First-principles data

We ran HSE on the Ti–S complex (Ti_Si–S_C) in 4H-SiC (4H polytype, charge 0, spin 1, on the quasi-cubic site of C and the quasi-cubic site of Si, about C3v symmetry, nucleus: Si with 4 C at 1.83 to 1.94 Å, 2.71 Å from the atom with the most spin, mean of 3 alike) and found that its N↑ − N↓ in the atom's Voronoi cell is 0.031 electrons, its spin-up minus spin-down s occupation in the atom's PAW sphere is 0.002 electrons, its PAW-sphere p spin population of the atom is -0.001 electrons and its d-orbital spin population in the atom's PAW sphere is 0.011 electrons. When the W–La complex (W_Hf–La_Hf) in monoclinic HfO₂ in P2₁/c (charge -1, spin 1, about C1 symmetry, nucleus: W with 7 O at 1.97 to 2.21 Å, part of the defect and with the most spin) is calculated with DD-PBE0 on HSE06 geometries, the N↑ − N↓ in the atom's Voronoi cell is 1.479 electrons. When Sb on Sn's site next to a vacancy of Sn in rutile SnO2 in P42/mnm (charge -2, spin 1/2, about C1 symmetry, nucleus: Sn with 6 O at 2.04 to 2.09 Å, 3.98 Å from the atom with the most spin) is calculated with PBEsol on HSE06 geometries (remark: not fully relaxed), the N↑ − N↓ in the atom's Voronoi cell is -0.001 electrons. We ran r2SCAN on HSE06 geometries on Al on La's site next to Y on La's site in hexagonal La2O3 in P-3m1 (charge -1, spin 1/2, about Cs symmetry, nucleus: Y with 7 O at 2.20 to 2.99 Å and 1 Al at 3.19 Å, part of the defect and with the most spin) and found that its N↑ − N↓ in the atom's Voronoi cell is 0.103 electrons. We ran HSE on the W–La complex (W_Hf–La_Zr) in ordered Hf₀.₅Zr₀.₅O₂ in Pc (polar orthorhombic phase, Hf and Zr in alternate (001) planes, charge -2, spin 3/2, about C1 symmetry, nucleus: W with 6 O at 2.05 to 2.21 Å, part of the defect and with the most spin) and found that its N↑ − N↓ in the atom's Voronoi cell is 2.151 electrons, its spin-up minus spin-down s occupation in the atom's PAW sphere is 0.134 electrons, its PAW-sphere p spin population of the atom is 0.006 electrons, its d-orbital spin population in the atom's PAW sphere is 1.977 electrons and its Nf↑ − Nf↓ in the atom's PAW sphere is 0.002 electrons. When Te on O's site in monoclinic ZrO2 in P21/c (charge -1, spin 1/2, on the O site with 3 Zr at a mean 2.09 Å, about C1 symmetry, nucleus: Zr with 7 O at 2.04 to 2.39 Å and 1 Te at 3.41 Å, 4.12 Å from the atom with the most spin) is calculated with r2SCAN on HSE06 geometries, the N↑ − N↓ in the atom's Voronoi cell is 0.032 electrons. We ran HSE on the F–S complex (Fᵢ–S_Si) in Si (charge 0, spin 1/2, about Cs symmetry, nucleus: Si with 1 F at 1.62 Å and 3 Si at 2.32 to 2.33 Å, 4.42 Å from the atom with the most spin) (remark: probably depends on the cell's size; sensitive to the k-mesh) and found that its N↑ − N↓ in the atom's Voronoi cell is 0.020 electrons, its spin-up minus spin-down s occupation in the atom's PAW sphere is 0.002 electrons, its PAW-sphere p spin population of the atom is 0.003 electrons and its d-orbital spin population in the atom's PAW sphere is 0.001 electrons.